Calculated properties

At the HSE06 level, Ba3Br4Mg2S4Sr (Amm2) shows an E_mix (ref. Ba2MgS2Br2 and Sr2MgS2Br2, both I4/mmm) of 1.208 meV/atom.